DFT results

bare α-quartz SiO2(0001), closed by siloxane bridges, C atom (in C3H8N; bonded to 3 H and C) of the adsorbed product of the step Hf(NEtMe)4 → Hf(NEtMe)3* + NEtMe*, adsorbate coverage of 0.70 per nm²; PBEsol ΔSCF on r²SCAN+rVV10 geometries (remark: not checked against measurements; the product may have lower forms); C 1s XPS chemical shift with respect to C bonded to 3 H and one C in gaseous tetrakis(ethylmethylamido)hafnium: 0.73 eV
Ir(CH2CHCH)(a) → Ir(a) + CH2CHCH(a) on the (100) face of iridium; r²SCAN+rVV10//rev-vdW-DF2 (remark: the same calculation in rev-vdW-DF2 missed its lab check); forward activation barrier from the adsorbed reactant: 0.61 eV
β-Si3N4(0001) (NH2: 6.0 nm⁻², NH: 6.0 nm⁻²), band of the scissor of NH2 bonded to Si (6 modes per cell) at the reacting site before the step N-H* + HfBr4 → N-HfBr3* + HBr, 1.5 nm² surface cell; rev-vdW-DF2 (remark: such values missed their lab check in r2SCAN+rVV10); intensity-weighted centroid of the harmonic frequencies: 1484 1/cm
AlHCl2* dissociating to AlHCl* + Cl* on Al/Cu-terminated θ-CuAl2(101); harmonic transition-state theory on rev-vdW-DF2 (remark: this method missed its lab check on barriers); log10 of the forward rate constant in s⁻¹ at 200 °C: 12.0; log10 of the forward rate constant in s⁻¹ at 300 °C: 12.2; log10 of the forward rate constant in s⁻¹ at 400 °C: 12.4; 300 °C reverse rate constant per site at unit coverages, log10(k/s⁻¹): 11.2; log10 of the reaction probability per gas-surface collision at 300 °C: 0.0
amorphous In-Zn oxide (In:Zn = 1:3), O atom (bonded to 4 Zn; 2.90 Å from the defect) at an O vacancy holding one H (charge +1; as H on metal; the missing O was bonded to 1 In and 3 Zn; nearest metals Zn at 1.7 Å, Zn at 2.2 Å, In at 2.2 Å, Zn at 2.5 Å and Zn at 3.2 Å); r²SCAN (remark: not checked against measurements; a learned potential made the glass; without the cell's charged background, about 0.2 eV higher per unit of positive charge; with the core hole its sign may differ); O 1s BE shift (initial state only) vs. mean O BE of the defect-free film: 0.04 eV; ΔEB(O 1s, initial state) with respect to the same site in the defect-free cell: 0.29 eV
monoclinic ZrO2, (F_O–Sc_Zr) defect complex, net charge +1, electron spin 1/2, host O site with 3 bonds to Zr averaging 2.09 Å, symmetry close to C1; DD-PBE0 on HSE06 geometries; total fluorine spin population: 0.01 electrons; total oxygen spin population: 1.03 electrons; total scandium spin population: -0.01 electrons; total zirconium spin population: -0.04 electrons
adsorbate-free (100) surface of Si0.5Ge0.5 with p(2×2)-ordered tilted dimers, Ga atom (in C2H6Ga; bonded to 2 C, and to Ge of the surface) of reacted GaMe3 (split into C2H6Ga (on Ge) and CH3 (on Si)), adsorbate coverage of 0.82 per nm²; r²SCAN on r²SCAN+rVV10 geometries (remark: one random arrangement of the alloy; other products may be lower); Ga Bader charge (ground state): 0.99 e; Bader charge on Ga in the core-hole state, including the charge of the hole: 1.02 e; Bader electrons gained by the adsorbate upon core-hole creation (overestimates the charge transfer): 0.64
(001)-oriented polar orthorhombic Hf0.5Zr0.5O2 (space group Pca2_1) between short-circuited oxygen-terminated RuO2(100) electrodes, 8 cation planes thick, ordered alloy, rutile RuO2 strained to fit the film, abrupt single-domain model, polarization counted from cubic fluorite, with 1/2 N added for each outermost cation at its top interface, polarized toward the top interface; PBEsol with a finer k-mesh on r²SCAN+rVV10 geometries (remark: the same calculation in HSE06 missed its lab check; sensitive to spin); electron Schottky barrier height with polarization pointing away from the interface: 3.20 eV; φBn at the interface where P points from the film into the electrode: 2.91 eV; φBp at the interface where P points from the electrode into the film: 0.90 eV; depth of the valence-band maximum below the electrode Fermi level (P toward the interface): 1.19 eV
amorphous In-Zn-O with In:Zn = 1:2, O atom (bonded to 1 In and 3 Zn; 2.54 Å from the defect) at interstitial H (charge -1; as a hydroxyl; nearest metals Zn at 2.5 Å, Zn at 2.6 Å, Zn at 2.7 Å, Zn at 2.8 Å and Zn at 2.9 Å); HSE06 on r²SCAN geometries (remark: such values missed their lab check; a learned potential made the glass; it may ionize in a larger cell; metals trap two of the electrons, and in HSE06 such forms are almost never as stable as charge +1; includes a lasting rearrangement of the glass); ¹⁷O C_Q: -1.47 MHz
wurtzite AlN in P63mc, Ta_Al, +1 charge state with 1 unpaired e⁻; PBEsol (remark: from a small supercell, whose images affect the defect strongly; the force constants are rough; sensitive to a small gap between the defect's levels); smallest eigenvalue of the on-site force-constant matrix of Ta: 20.9 eV/Å²; on-site IFC of Ta (intermediate axis): 23.3 eV/Å²; Ta self-force constant along the stiffest principal axis: 31.0 eV/Å²
bulk BP (F-43m) in which 1.56% of the boron sites are occupied by tin (impurity density 6.7×10²⁰ cm⁻³), periodic dopants in charge state q = 0, undoped lattice parameters from r2SCAN, w/o SOC; HSE06 on r²SCAN geometries (remark: this method missed its lab check); calculated ΔEg (undoped host, same electron density, jellium background): -0.021 eV; optical effective mass for the same electron doping modelled by a uniform neutralising background instead of dopants: 0.368 m_e; Drude plasma frequency of the pristine host with the same electron concentration and a uniform compensating background: 1.58 eV
non-crystalline In–Ga–Zn oxide with [In]:[Ga]:[Zn] = 4:1:1, Zn atom (bonded to 4 O; 3.59 Å from the defect) at an O vacancy with one H 3.7 Å away (charge -1; as H on metal; the missing O was bonded to 4 In; the metals nearest to the vacant site are Ga at 1.7 Å, In at 1.7 Å, In at 1.8 Å, In at 3.2 Å and Zn at 3.6 Å); r²SCAN (remark: such values missed their lab check; a learned potential made the glass; it may ionize in a larger cell; metals trap two of the electrons, and in HSE06 such forms are almost never as stable as charge +1); C_Q(⁶⁷Zn): -36.1 MHz; ηQ: 0.86
Cu hopping along the Al/TiN coincidence interface (Al(111) ∥ TiN(111), Ti-terminated), 13:12 heterointerface supercell, azimuthal angle 16.1°, misfit strain of -1.7% and -1.7% accommodated in TiN; RPBE (remark: the same calculation in r2SCAN missed its lab check; an idealized interface); Em(Cu_Al–V_Al) along [-101]: 0.51 eV; Em(Cu_Al–V_Al) along [1-21]: 0.51 eV; Em of the Cu interstitial/interstitialcy along [-101]: 0.63 eV; Em of the Cu interstitial/interstitialcy along [1-21]: 0.63 eV
amorphous InGaZnO4, Ga atom (with a share of the trapped electrons; neighbours O at 1.85, 1.87 and 1.91 Å; nearest metal In at 2.68 Å; 3.06 Å from the defect) at an O vacancy holding one H (charge -1; as H on metal; the missing O was bonded to 1 In, 2 Ga and 1 Zn; nearest metals Zn at 1.9 Å, Ga at 1.9 Å, In at 2.5 Å, Ga at 2.9 Å and Ga at 3.1 Å); HSE06 ΔSCF on r²SCAN geometries (remark: not checked against measurements; a learned potential made the glass; it may ionize in a larger cell; metals trap two of the electrons, and in HSE06 such forms are almost never as stable as charge +1; includes a lasting rearrangement of the glass; without the cell's charged background, about 0.2 eV higher per unit of positive charge); Ga 2p chemical shift in binding energy, referenced to the average of all Ga sites in the defect-free film: -0.85 eV
alpha-Al2O3, (Cl_O–Zr_Al) defect complex, lowest-energy configuration for each charge state; DD-r²SCAN (remark: the spin is unsure; the supercell may bias an open shell's anisotropy; not checked against measurements); strain derivative of the formation energy in charge state 0 under tensile biaxial strain in the (001) plane: -715 meV/%; rate of change of the formation energy with uniaxial-stress tensile strain along [100], q = 0, lowest value over orientations: -271 meV/%; strain sensitivity of the defect formation energy under [100] uniaxial tensile stress, signed maximum over orientations (q = 0): -229 meV/%
Mg ad-cluster of 5 atoms on Al(111), lowest total energy among the structures sampled, no cluster-surface reaction; r²SCAN+rVV10 (remark: this method missed its lab check); −E_form per atom of the adsorbed cluster, relative to isolated adatoms (positive = stable): 0.33 eV; ΔE for detaching one adatom to infinite separation on the surface: 0.43 eV; E/atom above the bulk metal: 0.26 eV; Eb = (E_slab + n E_atom − E_cluster/slab)/n: 1.56 eV; reaction energy for dissociation into adsorbed fragments of 3 and 2 atoms: 0.61 eV
4H-SiC in P63mc, vanadium (V, which isn't a vacancy) on Si's site next to interstitial F, 4H polytype, charge +1, spin 1/2, on the quasi-cubic site of Si, about C1 symmetry, nucleus: C with 3 Si at 1.85 to 1.87 Å and 1 V at 1.96 Å, 1.96 Å from the atom with the most spin; HSE06; ¹³C hyperfine tensor eigenvalue with the smallest absolute value: -9.85 MHz; ¹³C hyperfine tensor eigenvalue with the second-largest absolute value: -15.4 MHz; A(¹³C) principal value (largest in magnitude): -17.6 MHz; core spin-polarisation contribution to the ¹³C Fermi contact term: 2.45 MHz
fluorinated monoclinic HfO2(001), with 7.6 bridging F per nm², then modified (O replaced by 2 F: 0.9 per nm²), recoil ejection of HfF from the surface, kick along the outward normal to the group HfF as a whole, which has 3 Hf-O and 3 Hf-F bonds to the surface and whose Hf lies 1.70 Å below the highest atom, 1.06 nm² cell at 0 K, one trajectory after a recoil of 16.03 eV, the departing fragment being the kicked atoms with any ligands that hung on them, less any that have broken away; r²SCAN molecular dynamics (remark: may be off, as the trajectory didn't conserve energy well); drag-back force on the escaping fragment at 14.47 fs: 4.18 eV/Å; drag-back force on the escaping fragment at 26.7 fs: 4.72 eV/Å; drag-back force on the escaping fragment at 41.57 fs: 5.69 eV/Å; drag-back force on the escaping fragment at 59 fs: 5.71 eV/Å; drag-back force on the escaping fragment at 82.78 fs: 4.15 eV/Å; drag-back force on the escaping fragment at 107.59 fs: 2.16 eV/Å
ceria (CeO2), Hf_Ce; DD-RSH-CAM; zero-phonon line for electron capture in charge state +3: 3.76 eV; relaxation energy for electron capture in charge state +3: 1.29 eV; mean phonon energy ħω for electron capture at q = +3: 98 meV; lower limit of the Huang-Rhys parameter for electron capture at q = +3: 13.2; classical activation energy for non-radiative electron capture by a centre of charge +3: 1.18 eV; free-to-bound emission peak (radiative electron capture, initial q = +3): 2.47 eV
gas-phase conversion of MoCl4 to MoBrCl3 via protonolysis by HBr with release of HCl; transition-state theory with Eckart tunneling on PW6B95-D3(BJ)//ωB97X-D3(BJ) (remark: the same calculation in ωB97M-V missed its lab check on rates); log10 rate constant (cm3 molecule-1 s-1, 100 °C, high-P limit): -20.4; log10 rate constant (cm3 molecule-1 s-1, 200 °C, high-P limit): -18.7; log10 rate constant (cm3 molecule-1 s-1, 300 °C, high-P limit): -17.5; log10 rate constant (cm3 molecule-1 s-1, 400 °C, high-P limit): -16.7
GaAlAs2 (space group P-4m2) in which Te replaces 3.12% of the As atoms (6.8×10²⁰ cm⁻³), chemically ordered alloy, periodic neutral impurities, r2SCAN lattice of the undoped host, spin-orbit coupling neglected; TASK on r²SCAN geometries (remark: not checked against measurements); doped-to-undoped band velocity ratio at the Fermi surface, corrected for supercell band folding: 1; spectral weight retained by the unfolded band at EF: 98 %; Te contribution to the band at the Fermi level: 2.9 %; host band weight on the substitution site before doping (at the Fermi surface): 1.2 %
gas-phase conversion of Ta(CH3)3Cl2 to Ta(HCOO)(CH3)3Cl via protonolysis by HCOOH with release of HCl; PW6B95-D3(BJ)//ωB97X-D3(BJ) (remark: the same calculation in ωB97M-V missed its lab check on transition metals' reaction enthalpies); ΔH_rxn at 298 K: 18.1 kJ/mol
PbZrO3 in Pbam, S_O, 4f position with 2 nearest-neighbour Zr atoms (mean distance 2.05 Å), μ set by the pure elements; HSE06 (remark: an unsure finite-size correction; a lower state may be missing; not checked against measurements); charge-state +6 formation energy (EF at the VB maximum): -3.63 eV
Si(100)-(2×1) with every dimer capped by one OH and one H, the OH groups aligned on one side of the row, Sn atom (bonded to 4 Cl, and to O of the surface) of intact adsorbed SnCl4, adsorbate coverage of 0.85 per nm²; r²SCAN on r²SCAN+rVV10 geometries (remark: the surface is metastable, as it has a lower form; at best metastable, as a reacted form is lower; less sure, as electrons probably drifted into a level that the hole pulls down); Bader charge on Sn in the core-hole state, including the charge of the hole: 2.17 e; Bader electrons gained by the adsorbate upon core-hole creation (overestimates the charge transfer): 0.53
amorphous In-Zn-O with In:Zn = 1:5, O atom (neighbours Zn at 2.01 Å (which has 4 O), Zn at 2.02 Å (4 O), In at 2.07 Å (4 O), Zn at 2.13 Å (5 O); 2.55 Å from the defect) at an O vacancy (charge 0; the missing O was bonded to 3 In and 2 Zn; nearest metals In at 1.5 Å, Zn at 2.2 Å, Zn at 2.3 Å, In at 2.6 Å and In at 2.6 Å), spectrum broadened by 1 eV, photon energies calibrated using the experimental ZnO peak; LAK with a full core hole on r²SCAN geometries (remark: not checked against measurements; a learned potential made the glass); O K-edge XAS peak cross-section (1st of 3 peaks): 1.04 Mb; peak absorption cross section at the oxygen K edge (2nd peak out of 3): 0.93 Mb; absolute height of the 3rd of 3 oxygen K-edge absorption peaks: 0.52 Mb
Co on Pd's site in free-standing monolayer PdS2 (pentagonal); rev-vdW-DF2 (remark: not checked against measurements); formation energy when neutral (from hcp Co and fcc Pd): 0.50 eV
the aqueous oxidation of the Si-Si bond of SiH3-SiH3 (a cluster model of silicon) by HO2⁻, 1 further explicit water, etchant at 1 mol/L, multistep oxidation; PBE0-D3(BJ)/SMD//B3LYP-D4 (remark: this method missed its lab check; with so few waters the separated reactants lie too high, so the etchant seems too reactive); free energy of the pre-reaction complex with respect to the isolated reactants at 25 °C: 29.6 kJ/mol; intermediate Gibbs free energy w.r.t. reactants at infinite separation (unbroken bond, 25 °C): 12.1 kJ/mol; Gibbs free energy of TS2 (Si–O bond formation, Si–Si and O–O bond cleavage) relative to the separated reactants at 25 °C: 29.8 kJ/mol; free energy of the product complex with respect to the isolated reactants at 25 °C: -486.7 kJ/mol
SiH3SiH2 adsorbed on Si-terminated TaSi2(10-12) precovered with 7.9 CH3 per nm², 1.53 nm² cell; rev-vdW-DF2 (remark: this method missed its lab check on clean surfaces; the surface itself rearranges; the layer rearranges into a higher form than its reference, and a lower one may exist; an adsorbed state may be short-lived; the layer has a lower arrangement that the search missed); formation energy relative to SiH4(g) and H2(g): -0.76 eV
surface reaction CH2NH(ads) → CH2N(ads) + H(ads) on ScSi(010) with mixed Sc/Si termination (c < a < b); optB88-vdW//rev-vdW-DF2 (remark: not checked against measurements); reaction energy with each species adsorbed separately: -0.24 eV
Sb (Si site) at the Si-term. NiSi2(111)/Si-term. 3C-SiC(111) coincidence interface, interfacial solute density of one atom per 1.13 nm², 9:13 surface cells in coincidence at 13.9°, SiC side strained by 2.9% and 2.9%; PBEsol (remark: the same calculation in r2SCAN missed its lab check; an idealized interface, with no sites tried inside the SiC; the conductor would break within itself first); free-surface minus interface segregation energy per solute atom (Rice-Wang, negative = embrittling), with the solute on the NiSi2 fracture surface: -1.41 eV
the reaction Al(dmap)I2* → AlI2* + dmap* on Al/Cu-terminated η2-CuAl(001) (axes b < c < a), dmap: 1-dimethylamino-2-propoxide; harmonic transition-state theory on rev-vdW-DF2 (remark: this method missed its lab check on barriers); log10 of the forward rate constant in s⁻¹ at 200 °C: 4.7; log10 of the forward rate constant in s⁻¹ at 300 °C: 6.3; log10 of the forward rate constant in s⁻¹ at 400 °C: 7.3; 300 °C reverse rate constant per site at unit coverages, log10(k/s⁻¹): 8.4; log10 of the reaction probability per gas-surface collision at 300 °C: 0.0
oxygen vacancy with an added fluorine atom near the interface of monoclinic HfO2(001) deposited on amorphous SiO2, at a depth of 6.2 Å in amorphous SiO2 from interface 1; HISS (remark: one site in one model; shallow levels aren't counted); stable charge state with the Fermi level at the VBM of monoclinic HfO2: 1 e; equilibrium charge state q for EF at the monoclinic HfO2 CBM: -1 e